Simulation summary

1. Ni5GeB2 (I4/mcm): DFT-r2SCAN width of the hyperbolic region 0.00 eV, average imaginary part of the interband relative permittivity (800–2500 nm) 39
2. BiGaO3 (R-3): r2SCAN+rVV10 m_e* (∥ ab) 0.88 m₀, electron effective mass along [001] 2.0 m₀
3. MgGa4S7 (Pmn21): DFT-r2SCAN energy spacing of the two uppermost valence bands 0.00 eV
4. Rb4ZnSb2 (R-3m): r2SCAN+rVV10 main component V_zz of the EFG tensor at Zn -14.2 ×10²¹ V/m², electric field gradient asymmetry η at the zinc nucleus 0.00, modulus of the zinc nuclear quadrupole coupling e²Qq/h 41.8 MHz, highest Zn NQR frequency 12.5 MHz, main component V_zz of the EFG tensor at Sb 10.7 ×10²¹ V/m², electric field gradient asymmetry η at the antimony nucleus 0.00
5. Sr2Au3Zn4Al (P-4m2): DFT-r2SCAN interband ε_2 at 3 eV 5.9, interband ε_2 at 5 eV 5.6
6. HfTi2Al2 (P4/mbm): DFT-r2SCAN (remark: With all its spins parallel, the crystal lies 38 meV per spin above this order in r2SCAN, which is far less than in the model. So its spins don't follow the model, and none of these values can be relied on) mean Ti spin magnetic moment including the spin polarization it induces 1.26 μ_B
7. LaAg2In3 (Immm): DFT-r2SCAN width of the hyperbolic region 0.00 eV, average imaginary part of the interband relative permittivity (800–2500 nm) 53
8. lithium lanthanum orthosilicate (P21/c): DFT-r2SCAN main component V_zz of the EFG tensor at Li -0.20 ×10²¹ V/m², electric field gradient asymmetry η at the lithium nucleus 0.46, modulus of the lithium nuclear quadrupole coupling e²Qq/h 0.198 MHz, highest Li NQR frequency 0.102 MHz, main component V_zz of the EFG tensor at La 7.59 ×10²¹ V/m², electric field gradient asymmetry η at the lanthanum nucleus 0.23